* La3YIn12 (P4/mmm): r2SCAN mean Bader basin volume (La) 23.7 Å³, mean Bader basin volume (Y) 17.7 Å³, mean Bader basin volume (In) 27.9 Å³
* monoclinic NaIBr (C2/m): r2SCAN+rVV10 energy above hull 71 meV/atom, cohesive energy 2.48 eV/atom, density 3.86 g/cm³, formation energy with spin-orbit coupling -1.125 eV/atom
* triclinic MgFe4P12O36 (P1): r2SCAN+U magnetic moment 0.15 μB per atom
* Y7Bi4 (C2/m): r2SCAN+rVV10 volume 30.1 Å³ per atom
* orthorhombic Sr2PtCu2 (Immm): r2SCAN electrons per atom (filled shells, Pt 5d) 9.4, band centre from the Fermi level (filled shells, Pt 5d) -3.07 eV, electrons per atom (filled shells, Cu 3d) 9.8, band centre from the Fermi level (filled shells, Cu 3d) -2.93 eV
* orthorhombic YAlC (Cmcm): r2SCAN+rVV10 mean Bader charge (Y) 1.72 e, mean Bader charge (Al) 0.88 e, mean Bader charge (C) -2.60 e
* tetragonal HfNiPt6 (P4/mmm): r2SCAN magnetic moment 0.00 μB per atom
* tetragonal MnAu4Zn3 (P4/mmm): r2SCAN nearest neighbours (Au–Zn) 2.72 Å, nearest neighbours (Mn–Au) 2.78 Å
* LaZrSn (I4/mmm): r2SCAN states at the Fermi level 0.46 per eV per atom
* RuIr3Ga4 (I4/mmm): r2SCAN mean Bader charge (Ru) -0.47 e, mean Bader charge (Ir) -0.95 e, mean Bader charge (Ga) 0.83 e
* tetragonal NbNi6Te2 (I4mm): r2SCAN electrons per atom (filled shells, Nb 4d) 4.4, band centre from the Fermi level (filled shells, Nb 4d) -3.60 eV, electrons per atom (filled shells, Ni 3d) 8.9, band centre from the Fermi level (filled shells, Ni 3d) -2.30 eV, electrons per atom (filled shells, Te 5s) 1.8, band centre from the Fermi level (filled shells, Te 5s) -12.50 eV
* Hf4ZrZn5 (P4/mmm): r2SCAN electrons per atom (filled shells, Hf 5d) 3.6, band centre from the Fermi level (filled shells, Hf 5d) -1.98 eV, electrons per atom (filled shells, Zr 4d) 3.5, band centre from the Fermi level (filled shells, Zr 4d) -1.71 eV, electrons per atom (filled shells, Zn 3d) 9.9, band centre from the Fermi level (filled shells, Zn 3d) -7.40 eV